Calculated properties

TaVNbWO8 in No. 44 by PBEsol (remark: doubtful: the cell and its end members may not have kept one structure) => energy of mixing from Ta2NbWO8 and V2NbWO8 in the Imm2 structure -21.27 meV/atom